Calculated properties

- Pb₅CdS₆ (C2/m), (010)-oriented surface, 12.3 Å slab: HSE mean distance to the nearest neighbour 2.687 Å, distance between the film's outermost nuclei 10.65 Å, shortest distance between two atoms 2.499 Å
- AlBNP (R3m), Zn(Al) defect, substitution level 1/13: r2SCAN+rVV10 substitution energy 2.00 eV